Task: estimate the DD-PBE0 on HSE06 geometries result for the complex formed by a Ti dopant on a Hf site and a P dopant on a Si site (Ti_Hf–P_Si) in hafnium(IV) silicate (I4₁/amd) (charge 0, spin 1/2, about C2v symmetry, nucleus: O with 1 Si at 1.62 Å, 1 Hf at 2.10 Å and 1 Ti at 2.14 Å, 2.14 Å from the atom with the most spin, mean of 2 alike) (remark: the sign means little, as η is near 1).
Answer: quadrupolar coupling constant χ of oxygen-17 -2.84 MHz

Task: estimate the PBEsol result for amorphous Ru54Si36N10 (melt-quenched) (remark: a learned potential made the glass).
Answer: density (ρ) 8.51 g/cm^3

Q: What does r2SCAN ΔSCF on r2SCAN+rVV10 geometries give for a C atom (in C2H8NSi; bonded to 3 H and N; one of 2 alike) of the adsorbed product of the step O-SiH(NMe2)2* → O-SiH2(NMe2)* + MeN=CH2 (earlier: SiH(NMe2)3 binds at O-H and loses NMe2 as HNMe2) on α-cristobalite SiO2(101) with 4.9 single silanols per nm² (coverage 0.61 per nm²) (remark: not checked against measurements; the product may have lower forms)?
A: The C 1s core-level shift relative to C bonded to 3 H and N in gas-phase SiH(NMe2)3 is 0.26 eV.

Q: What does HSE06 on r2SCAN geometries give for Si replacing C at an edge-type threading dislocation with an a-type Burgers vector in carborundum (P6₃mc) (4H form, slip vector 1/3⟨11-20⟩ on (11̄00), line sense along [0001], best core structure found by energy, defect repeat distance along the line 10.1 Å) (remark: not checked against measurements)?
A: The equilibrium charge state q at the dislocation core for E_F = E_VBM + E_g/2 is 0.00 e, the equilibrium charge state q in the bulk for E_F = E_VBM + E_g/2 is 0.00 e, the +1/0 charge-state transition energy at the dislocation core, referenced to the bulk valence band edge is 1.25 eV, the 0/-1 charge-state transition energy at the dislocation core, referenced to the bulk valence band edge is 1.73 eV and the (+1/0) transition level above the bulk valence band maximum for the defect in bulk material is 0.26 eV.

Q: What does r2SCAN-D4//ωB97X-D3(BJ) give for the gas-phase ion-pair formation e⁻ + Ti(NMe2) → Ti⁻ + NMe2⁺ (rearranged) + e⁻ (remark: not checked against measurements; a ground state's spin is unsure)?
A: The thermodynamic threshold (T = 0 K) is 8.63 eV.

Q: What does HSEsol give for a P dopant on a Se site (P_Se) in cubic zinc monoselenide (lowest formation energy configuration for each q) (remark: not checked against measurements)?
A: The (0/−) level relative to the valence band maximum is 0.31 eV, the pressure coefficient of the (0/-1) transition level relative to the valence band maximum is -6 meV/GPa and the d[E_C − ε(0/-1)]/dP is 73 meV/GPa.
Experimentally, ZnSe (F-43m) has a defect level above the valence band of 500 meV (for P, acceptor, deeper of two listed levels).

Task: estimate the r2SCAN+rVV10 result for F/Rh(100) with 10.5 F atoms nm⁻² adsorbed on the originally clean surface (1.15 nm² surface cell) (remark: its electronic state is in doubt).
Answer: mean net atomic charge (Bader) before modification, surface Rh that gains 1 added F neighbors -0.04 e, mean Bader charge of surface Rh bonded to 1 added F, after modification 0.31 e, d_bb(Rh–Rh), mean over intact back bonds, before modification, surface Rh bonded to 1 added F 2.650 Å and mean Rh–Rh back-bond length after modification, intact back bonds of surface Rh bonded to 1 added F 2.639 Å

Q: What does r²SCAN give for the complex formed by H at an interstitial site and a Si dopant on a Ga site (Hᵢ–Si_Ga) in zinc-blende gallium monophosphide (charge 0, C3v symmetry, local vibrational mode: the 3rd highest of 4, 2-fold degenerate)?
A: The Δω_harm (²⁸Si→³⁰Si at defect Si) is -8.9 cm-1.

Q: What does B2GP-PLYP-D3(BJ)//ωB97X-D3(BJ) give for the gas-phase ion-pair formation e⁻ + W(CO)4(NMe3) → W(CO)3(NMe3)⁻ + CO⁺ + e⁻ (remark: not checked against measurements)?
A: The thermodynamic threshold (T = 0 K) is 15.01 eV.

Task: estimate the PBEsol on HSE06 geometries result for La on Al's site next to La on Al's site in alpha-Al2O3 (R-3c) (charge +1, spin 1/2, about C1 symmetry, nucleus: Al with 6 O at 1.81 to 1.97 Å, 1.97 Å from the atom with the most spin).
Answer: Voronoi spin population of the atom 0.003 electrons

Q: What does optB88-vdW//rev-vdW-DF2 give for the reaction Ni(tmeda)Cl* + Al(C2H5)3Cl* → Ni(tmeda)(C2H5)Cl* + Al(C2H5)2Cl* on Al-terminated Ni2Al3(10-11) (tmeda: tetramethylethylenediamine) (remark: the same calculation in rev-vdW-DF2 missed its lab check; the path may rise further; only an estimate, as no saddle converged)?
A: The reaction barrier referenced to the separately adsorbed reactants is 1.10 eV.

Q: What does RPBE on r2SCAN geometries give for vacancy-mediated W diffusion in OsAl (Pm3̄m) (on the Al sublattice, in a pair with one Al vacancy) (remark: not checked against measurements; in the lowest pair an atom of Os has filled the Al vacancy and left its own site empty)?
A: The solute–vacancy binding enthalpy at 0 K (positive when the pair is bound) is 0.03 eV.